With HSE06 ΔSCF on r²SCAN+rVV10 geometries, we obtain for a surface Al atom (bonded to 3 O, and to Cl of the adsorbate; 0.2 Å above the adsorbate-free surface's top heavy atom; one of 2 alike) beside intact adsorbed SiH2Cl2 on bare α-Al2O3(0001) (coverage 0.73 per nm²) (remark: its lab check passed, but had no case like this; its calibration, in a metal, may not carry over; at best metastable, as a reacted form is lower) an Al 2p3/2 binding energy (referenced to the vacuum level of the adsorbate-free surface, calibrated to one measured line) of 78.87 eV.
With PBEsol ΔSCF on r²SCAN+rVV10 geometries, we obtain for a surface Al atom (bonded to 9 Al, and to Zr of the adsorbate; level with the adsorbate-free surface's top heavy atom; one of 2 alike) beside intact adsorbed ZrCl4 on bare Al(111) (coverage 0.91 per nm²) (remark: its lab check passed, but had no case like this) an Al 2p3/2 BE (vs. EF, one-point calibration to experiment) of 72.49 eV and an aluminum 2p3/2 core-electron binding energy shift (ΔCEBE) from the same level in the substrate of -0.15 eV.
Calculations on a surface Al atom (bonded to 3 N, and to Ru of the adsorbate; 0.2 Å below the adsorbate-free surface's top heavy atom; one of 2 alike) beside intact adsorbed RuCp2 on clean AlN(10-10) (coverage 1.08 per nm²) with r²SCAN ΔSCF on r²SCAN+rVV10 geometries (remark: its lab check passed, but had no case like this; partly dissociated, with a bond stretched by over 18%; its calibration, in a metal, may not carry over) yield an Al 2p3/2 binding energy (referenced to the vacuum level of the adsorbate-free surface, calibrated to one measured line) of 78.27 eV.
Calculations on a surface Al atom (bonded to 6 Ni and 3 Al, and to Cl and Mo of the adsorbate; 0.1 Å above the adsorbate-free surface's top heavy atom) beside reacted MoOCl4 (split into Cl3MoO (on Al and Ni) and Cl (on Al and Ni)) on clean NiAl(110) (coverage 1.08 per nm²) with PBEsol ΔSCF on r²SCAN+rVV10 geometries (remark: its lab check passed, but had no case like this; its calibration, in a metal, may not carry over; other products may be lower) yield an Al 2p3/2 BE (vs. EF, one-point calibration to experiment) of 72.94 eV.
Calculations on an Al atom (bonded to O and 2 C, and to 2 Ru of the surface) of intact adsorbed AlMe2(OiPr) on bare RuAl(110) (coverage 1.00 per nm²) with RPBE ΔSCF on r²SCAN+rVV10 geometries (remark: its lab check passed, but had no case like this; its calibration, in a metal, may not carry over; at best metastable, as a reacted form is lower) yield an Al 2p3/2 BE (vs. EF, one-point calibration to experiment) of 72.75 eV.